Computed values

When tetragonal AlAs₃In₂ (space group I4̄m2, tetragonal) is calculated with MACE-MPA-0 (machine-learned potential), the VRH shear modulus G is 23.97 GPa, the Hill-averaged Young's modulus is 63.28 GPa, the stiffness matrix element C11 is 101.0 GPa, the stiffness matrix element C12 is 26.55 GPa, the stiffness matrix element C13 is 50.31 GPa and the stiffness matrix element C33 is 72.02 GPa.

We ran PET-OMat-S (machine-learned potential) on orthorhombic AlInPSb (space group Pmm2, orthorhombic) ((001) plane strained biaxially by +2%) and found that its ΔE vs. the undeformed cell is 5.384 meV/atom and its mean biaxial stress (tension positive) is 1.532 GPa.

When Laves phase Bi₂Cs is calculated with r2SCAN+rVV10, the ΔHf is -0.38 eV atom⁻¹.

When rhombohedral Cr₃F₁₂NaRb₂ (space group R3̄m, rhombohedral) is calculated with DFT-r2SCAN, the net magnetization is 0.50 μB/atom.